First-principles data

Crystal  System  Method  Remark  Result
beta-Si3N4  vacancy–B defect pair (VN–BSi), charge +1, spin 1/2, on the N site with 3 Si at a mean 1.73 Å, about Cs symmetry, nucleus: B with 3 N at 1.47 to 1.50 Å, part of the defect, 3.67 Å from the atom with the most spin  r2SCAN on HSE06 geometries  this charge is never the stable one  C_Q(¹¹B) 3.39 MHz; site spin magnetisation (Voronoi-cell integration) 0.014 electrons
initially pristine α-quartz SiO2(0001) siloxane surface in which 0.7 oxygen atoms per nm² have each been exchanged for 2 Cl  1.44 nm² surface cell  HSE06//r2SCAN+rVV10  -  valence-band maximum (VBM) of the upper half-slab on the absolute vacuum scale -9.01 eV; conduction band minimum of the slab's upper half relative to vacuum -1.35 eV
Hf0.5Zr0.5O2 + 37.5 at.% Sn (cation basis), orthorhombic Pbca, antipolar  zero external stress, random alloy modelled by one Sn12Hf10Zr10O64 SQS  r2SCAN+rVV10  -  effective coordination number of tin 6.8; mean bond length of tin atoms 2.130 Å; effective coordination number of hafnium 6.9; mean bond length of hafnium atoms 2.135 Å; effective coordination number of zirconium 6.8; mean bond length of zirconium atoms 2.147 Å
uncovered (111) face of CoSi2 with a terminal silicon–cobalt–silicon trilayer  reacted O3 (split into 2 × O (on Si) and O (on Co and Si)), 0.91 nm⁻² coverage  r2SCAN on r2SCAN+rVV10 geometries  other products may be lower  Φ (with adsorbate) 4.89 eV